crystal, symmetry, case, theory, result
Cr8Co, I4/mmm, +3% (001) biaxial strain, PBEsol+DMFT, largest screened d-shell local moment in the paramagnetic phase 0.947 Bohr magnetons; instantaneous d-shell moment (maximum over sites) 2.035 Bohr magnetons; quasi-particle mass in units of the bare band mass 1.848
TiMo3Si8, Pm, cell parameters taken from TiMo3Ge8, PBEsol, N(E) within ~0.4 eV of EF 0.413 states/eV per atom